- BrClNa2 (#123), (110) surface, thickness t = 14.4 Å: PBE+D3(BJ) (remark: doubtful: it includes the strain energy of another functional's geometry) surface energy 0.3 J/m²